Computed values

Nb4V2C3, (10-10) surface slab, approximately 9 Å in thickness, {11-20}-oriented in the parent hexagonal frame, tungsten in place of the outermost niobium by GGA-PBEsol -> density of states N(E) averaged over approximately E_F ± 0.2 eV 0.712 states/eV per atom, spin polarisation of the electronic states near the Fermi level -1.93 %, maximum local spin moment 0.440 μB
Ag2Cu3 (space group P4/nmm), (110) surface, 8.1 Å film by GGA-PBEsol -> density of states N(E) averaged over approximately E_F ± 0.2 eV 0.303 states/eV per atom
YCuBC (space group P4/nmm), (100) surface, 7.1 Å film by GGA-PBEsol -> density of states N(E) averaged over approximately E_F ± 0.2 eV 0.411 states/eV per atom
HfZrAg (space group I4mm), (110) facet, slab thickness = 4.5 Å by rev-vdW-DF2 -> density of states N(E) averaged over approximately E_F ± 0.2 eV 1.470 states/eV per atom
V4Rh (space group C2/m), (001) facet, slab thickness = 15.7 Å by HISS -> density of states N(E) averaged over approximately E_F ± 0.2 eV 0.580 states/eV per atom
MgZr5Zn4 (space group P4/mmm) by AM05 -> density of states N(E) averaged over approximately E_F ± 0.2 eV 0.425 states/eV per atom
Zr6ZnSb2 (space group P-62m) by r²SCAN -> density of states N(E) averaged over approximately E_F ± 0.2 eV 0.542 states/eV per atom
ThRuSi3 (space group I4mm), (100) surface, 8.4 Å film by r²SCAN -> density of states N(E) averaged over approximately E_F ± 0.2 eV 0.499 states/eV per atom